the study of adsorption in HSE06 (starting from r²SCAN's structures) gives the (010) surface of Mo$_2$BC in Cmcm, orthorhombic an energy of adsorption of CO from the Heyd–Scuseria–Ernzerhof (HSE06) functional of -1.397 eV.